r2SCAN+U gives CoVO3 in P-1 a Pugh's ratio B/G of 2.46, a speed of sound (longitudinal) of 7.42 km/s, a transverse speed of sound of 3.81 km/s, a mean sound speed of 4.27 km/s, a Debye temperature θD of 588 K and a glass limit of κ_lat of 1.8 W m⁻¹ K⁻¹.

r2SCAN+rVV10 predicts that C18H15ClN2O2S in P-1, no. 2 has a formation energy from the elements of -0.1 eV per atom.

r2SCAN gives Sc10Ge3Bi3 in P-62m, no. 189 a net spin moment of 0.0 μB/atom.

r2SCAN gives La2VIr4Si3 in P-4m2, no. 115 a stiffness matrix element C11 of 267 GPa, a stiffness matrix element C12 of 134 GPa, a stiffness matrix element C13 of 126 GPa, a stiffness matrix element C33 of 242 GPa, a stiffness matrix element C44 of 77.0 GPa and a stiffness matrix element C66 of 82.6 GPa.